DFT results

Calculations on an O atom (bonded to 3 Ga at 1.84 to 1.92 Å) (the 3rd highest in coupling of 3 such) in Ga₂O₃ (amorphous) (defect-free, quenched sample 4) with LAK on r2SCAN geometries (remark: such values missed their lab check; a learned potential made the glass) yield a ¹⁷O quadrupole coupling C_Q (eQV_zz/h) of 3.51 MHz. With r2SCAN ΔSCF on r2SCAN+rVV10 geometries, we obtain for an F atom (bonded to Si of the surface; one of 2 alike) of reacted F2 (split into 2 × F (on Si)) on bare NiSi (010) substrate (Pnma axes, b < a, c) (coverage 0.89 per nm²) (remark: not checked against measurements; the thin slab distorts; the surface is metastable, as it has a lower form; other products may be lower) a F 1s core-level shift vs. F-bonded F in gaseous F₂ (adsorbate-free surface work function added to the binding energy) of -7.04 eV, a F 1s BE shift due to initial-state effects (reference: F attached to one F in an isolated F₂ molecule, after addition of the work function of the surface without adsorbate) of -3.22 eV and a core-hole relaxation part of the work-function-corrected ΔE_B(F 1s) w.r.t. F bound to a neighbouring F in gas-phase F₂ (adsorbate-free surface's φ added) of -3.82 eV. Calculations on Hf(MeCp)2Me(OMe) adsorbed on bare Mo(110) (coverage 0.65 per nm², intact) with r2SCAN+rVV10 (remark: partly dissociated, with a bond stretched by over 18%; at best metastable, as a reacted form is lower in r2SCAN+rVV10) yield a largest change in C–H bond distance upon adsorption of 0.070 Å. With LAK, we obtain for Cu2HfIn (space group Fm-3m) (remark: not checked against measurements) a S_F, summed over both spins of 24.2 Å⁻², a ⟨v_F⟩ of 8.18 ×10⁵ m/s and a density of states at the Fermi level of 0.293 states/(eV atom).